Calculated properties

[r2SCAN] VF4, antimony on the vanadium site (Sb_{V}) in a sheet, on 1 of 4 sublattice sites: calculated width of the largest electronic gap close to E_F = 2.300 eV, calculated electronic gap between occupied and empty levels = 0.015 eV
[HSEsol] ordered Mg0.75Hg0.25O (#65): calculated width of the largest electronic gap close to E_F = 1.930 eV, calculated electronic gap between occupied and empty levels = 1.930 eV
[HSE06] R-phase BiFeO3, manganese on the iron site (Mn_{Fe}), on 1 of 6 sublattice sites: calculated width of the largest electronic gap close to E_F = 2.652 eV, calculated electronic gap between occupied and empty levels = 2.652 eV, cell spin magnetic moment = 1 μB, largest atomic spin magnetic moment = 3.928 μB
[PBEsol] Ge2SSe, Al substituting for Ge (next to 2 S and 1 Se) in a sheet, 12.5% Al (remark: doubtful: the moment doesn't fit the electron count, so bands are partly filled on this k-mesh): calculated width of the largest electronic gap close to E_F = 0.278 eV, calculated electronic gap between occupied and empty levels = 0.000 eV
[HSE06@PBE] NaZnAs (P4/nmm): calculated width of the largest electronic gap close to E_F = 1.205 eV, calculated electronic gap between occupied and empty levels = 1.205 eV
[HSE06@PBE] ordered InSe0.75S0.25 (#156): calculated width of the largest electronic gap close to E_F = 1.116 eV, calculated electronic gap between occupied and empty levels = 1.116 eV
[HSE06@PBE] InGaO3 (#161), aluminum on the gallium site (Al_{Ga}), on 1 of 8 sublattice sites: calculated width of the largest electronic gap close to E_F = 3.411 eV, calculated electronic gap between occupied and empty levels = 3.411 eV; vs experimental value: undoped InGaO3 (β-Ga2O3 type, C2/m): band gap 3.3 eV (approximate)
[vdW-DF-cx] Ge2Si5C (I-4), As substituting for Si (next to 4 Si), 1 in 20: calculated width of the largest electronic gap close to E_F = 0.234 eV, calculated electronic gap between occupied and empty levels = 0.000 eV